Simulation summary

At the ωB97M-V/SMD//B3LYP-D4 level, the cleavage of the Si-N bond in Si(OH)₃-NHSiF₃ (a Si3N4 model cluster) by aqueous F⁻ (3 additional explicit H₂O, etchant at 1 mol L⁻¹, associative reaction path) (remark: this method missed its lab check; the change with temperature is unreliable; ωB97M-V's Si-N barriers are far below those from measured etch rates) shows a Gibbs energy barrier at 80 °C (largest rise from the reactants or any minimum reached first) of 80.3 kJ/mol and a log10 of the Eyring rate per bond in s⁻¹ (80 °C, 1 mol/L of etchant) of 1.0.
According to CCSD(T)//ωB97X-D3(BJ), I atom loss from gaseous RhI(CO)₂ to form Rh(CO)₂ (remark: not checked against measurements) has a bond dissociation energy at 0 K of 2.69 eV.
According to rev-vdW-DF2, HCl on Ni/Si-terminated NiSi(111) with 10.4 preadsorbed O atoms/nm² (A = 1.16 nm²) (remark: the surface itself rearranges; the layer rearranges into a lower form than its reference; the layer has a lower arrangement that the search missed; the search may have missed a lower arrangement of the layer; may include a further rebuilding of the surface) has a net Bader charge on the adsorbate of 0.05 e, a work function change on adsorption of -0.11 eV and a highest harmonic wavenumber of the adsorbate of 2286 cm-1.
At the HSE06 on r²SCAN+rVV10 geometries level, polar orthorhombic (Pca21) ZrO2 ((001) film at +2% biaxial strain) (remark: not checked against measurements) shows a theoretical band gap of 5.52 eV.
At the HSE06 ΔSCF on r²SCAN geometries level, an In atom (with a share of the trapped electrons; neighbours O at 2.14, 2.19 and 2.25 Å; nearest metal In at 2.97 Å; 1.51 Å from the defect) at an O vacancy (charge 0; the missing O was bonded to 3 In and 1 Ga; nearest metals In at 1.5 Å, In at 2.1 Å, Ga at 2.5 Å, In at 2.8 Å and Ga at 3.5 Å) in glassy InGaZnO₄ (remark: not checked against measurements; a learned potential made the glass) shows a core-level In 3d binding-energy shift (relative to its element's mean in the defect-free film) of -0.63 eV.
According to r²SCAN+rVV10, Sr-Sn co-doped wurtzite GaN with 25% Sr and 25% Sn on the cation sites (unstressed, disorder represented by a single Ga₂₄Sr₁₂Sn₁₂N₄₈ quasirandom cell) has an effective coordination number of N of 3.1 and a mean bond length of N of 2.016 Å.
At the r2SCAN meta-GGA level, zinc-blende-type AlN alloyed with Sc at a cation fraction of 33.3% (unstressed, disorder represented by a single Al₃₂Sc₁₆N₄₈ quasirandom cell) (remark: the same calculation in HSE06 missed its lab check) shows a theoretical band gap (counting any defect levels) of 3.32 eV.
According to ωB97M-V//PBE0-D3(BJ), the gas-phase reaction Ir(acac)(chd) + NH3 → Ir(NH2)(chd) + Hacac (acac: acetylacetonato, chd: 1,3-cyclohexadiene) (remark: not checked against measurements) has a reaction enthalpy at 298 K of 106.2 kJ/mol, a Gibbs energy of reaction at 298 K and 1 bar of 91 kJ/mol, a Gibbs energy of reaction at 500 K and 1 bar of 79 kJ/mol and a Gibbs energy of reaction at 700 K and 1 bar of 67 kJ/mol.
According to ωB97M-V//ωB97X-D3(BJ), the reactant complex of the gas-phase reaction MoO2Br2 + cyclo[OSiH2OSiH2] → MoO2(OSiH2OSiH2Br)Br (singlet; second reactant: a molecular model of a siloxane ring of two Si; surface modeled: silica) (remark: not checked against measurements) has an enthalpy at 298 K relative to the separated reactants of -56.0 kJ/mol.
At the ωB97M-V//ωB97X-D3(BJ) level, the gas-phase dissociative electron attachment e⁻ + YCl2(SMe) → YCl2 + SMe⁻ (remark: not checked against measurements) shows a thermochemical threshold energy at 0 K of 1.97 eV.
At the rev-vdW-DF2 on r²SCAN+rVV10 geometries level, one Cl2 molecule in organosilicate glass (SiCOH) with CH2 as a quarter of its bridges (modelled as Si32C16O48H32) (at one cell's lowest site, centred 2.44 Å from the nearest atom of the undisturbed glass, closest contact Cl to H 2.62 Å) (remark: not checked against measurements; the glass is a bond-switching model; for the intact gas, which may also react with the glass) shows a solution energy (from the free gas, negative if bound) of -0.47 eV.
At the r2SCAN meta-GGA level, an O atom (bonded to 3 In; 3.99 Å from the defect) at an O vacancy holding two H (charge +2; as one H on metal and a hydroxyl; the missing O was bonded to 3 In and 1 Zn; nearest metals In at 2.0 Å, In at 2.5 Å, In at 2.6 Å, Zn at 2.6 Å and In at 3.6 Å) in amorphous In-Ga-Zn oxide (In:Ga:Zn = 5:1:3) (remark: not checked against measurements; a learned potential made the glass; without the cell's charged background, about 0.2 eV higher per unit of positive charge; with the core hole its sign may differ) shows an initial-state O 1s binding-energy shift (relative to its element's mean in the defect-free film) of -0.49 eV and an initial-state O 1s binding-energy shift (relative to the same atom without the defect) of 0.06 eV.